First-principles data

transition-state theory on HSE06-D3(BJ)//r²SCAN+rVV10 gives tetrakis(dimethylamido)hafnium adsorbed on a full inhibitor layer of pivalic acid (bound by tBuCOOH + OH* → C5H9O2* + H2O; 2.8 per nm²) on a-SiO2 with an OH site density of 4.1 sites/nm² (lateral cell area 1.45 nm², under 10 Pa of gas) (remark: not checked against measurements; one patch of a glass that a learned potential made; the slab has a lower form; with estimated vibrations) a log10 θeq of the intact molecule at 250 °C, neglecting reactions of -8.7.

transition-state theory on r²SCAN+rVV10 predicts that bis(ethylcyclopentadienyl)ruthenium adsorbed on a full inhibitor layer of butanoic acid (bound by nPrCOOH + NH2* → C4H7O2* + NH3; 4.3 per nm²), less one molecule per cell, on amorphous Si3N4 with 4.3×10¹⁴ cm⁻² NH2 and 4.3×10¹⁴ cm⁻² NH (lateral cell area 1.16 nm², under 10 Pa of gas) (remark: not checked against measurements; one patch of a glass that a learned potential made; the slab has a lower form; with estimated vibrations) has a log10 θeq of the intact molecule at 250 °C, neglecting reactions of -7.6.

transition-state theory on rev-vdW-DF2//r²SCAN+rVV10 predicts that (cyclopentadienyl)tris(dimethylamido)hafnium adsorbed on a full inhibitor layer of isopropanol (bound by iPrOH → C3H7O* + ½ H2; 3.8 per nm²), less one molecule per cell, on bare Ru(0001) slab (lateral cell area 1.57 nm², under 10 Pa of gas) (remark: not checked against measurements; with estimated vibrations) has a log10 θeq of the intact molecule at 250 °C, neglecting reactions of -8.4.

transition-state theory on optB88-vdW//r²SCAN+rVV10 predicts that trimethoxy(phenyl)silane adsorbed on bare W(110) slab (lateral cell area 1.13 nm², under 10 Pa of gas) (remark: not checked against measurements; crowded by its periodic images) has a log10 θeq of the intact molecule at 250 °C, neglecting reactions of 0.0.

transition-state theory on HSE06-D3(BJ)//r²SCAN+rVV10 gives bis(ethylbenzene)molybdenum adsorbed on a full inhibitor layer of acetylacetone (enol) (bound by Hacac + OH* → C5H7O2* + H2O; 3.6 per nm²) on a-Al2O3 with an OH site density of 7.2 sites/nm² (lateral cell area 1.11 nm², under 10 Pa of gas) (remark: not checked against measurements; crowded by its periodic images; one patch of a glass that a learned potential made; the slab has a lower form; with estimated vibrations) a log10 θeq of the intact molecule at 250 °C, neglecting reactions of -6.9.